{"compound": "MgO (magnesium oxide)", "space_group": "Fm-3m", "method": "derived from r²SCAN and from diffusion Monte Carlo on cohesion (with LDA's fixed nodes)", "DMC cohesive energy density [eV/Å³]": 0.549}
{"compound": "B8 barium oxide", "method": "derived from r²SCAN and from diffusion Monte Carlo on cohesion (with LDA's fixed nodes)", "DMC cohesive energy density [eV/Å³]": 0.246}
{"compound": "CaAl9ZrO15(BO3)", "space_group": "P63/m", "method": "derived from r²SCAN and from diffusion Monte Carlo on cohesion (with LDA's fixed nodes)", "DMC cohesive energy density [eV/Å³]": 0.706}
{"compound": "Mg2B2O5 (magnesium pyroborate)", "space_group": "P2_1/c", "method": "derived from r²SCAN and from diffusion Monte Carlo on cohesion (with LDA's fixed nodes)", "DMC cohesive energy density [eV/Å³]": 0.642}
{"compound": "CaMgB2O5", "space_group": "P21/c", "method": "derived from r²SCAN and from diffusion Monte Carlo on cohesion (with LDA's fixed nodes)", "DMC cohesive energy density [eV/Å³]": 0.618}
{"compound": "MgAl2S4", "space_group": "Pnma", "method": "derived from r²SCAN and from diffusion Monte Carlo on cohesion (with LDA's fixed nodes)", "DMC cohesive energy density [eV/Å³]": 0.226}